Computed values

- delafossite AgScO2: optB88-vdW incompressibility 129 GPa
- scandium gallium aluminum oxide ScGa2AlO6 (space group Cm): MACE-MPA-0 (machine-learned potential) incompressibility 136 GPa
- ZnGeAs2 (space group R3m): DFT (LDA) incompressibility 70 GPa
- MgNi2O3 (space group P-3m1): DFT-PBEsol incompressibility 197 GPa
- trigonal Te: PBEsol+D3 incompressibility 39 GPa [experiment: bulk modulus = 23 GPa (measurement temperature between 1 and 300 K)]
- cubic SrF2 (space group Fm-3m): RPBE incompressibility 56 GPa [experiment: bulk modulus = 71.3 GPa (fluorite, 295 K, adiabatic, ultrasonic pulse)]
- Nb-Cu-Al compound Nb2CuAl (space group Pmmm): DFT-PBEsol incompressibility 166 GPa
- Nb3CP2 (space group P-3m1): MACE-MPA-0 (machine-learned potential) incompressibility 180 GPa